When MoTa3 [Immm] (at 8 GPa) is calculated with r²SCAN, the lattice parameter a is 3.202 Å, the b-axis lattice constant is 4.584 Å, the lattice parameter c is 9.145 Å, the D<sub>calc</sub> is 15.80 g/cc, the mean nearest-neighbor separation is 2.733 Å and the average nearest-neighbor distance at the 8-coordinate Mo site is 2.754 Å.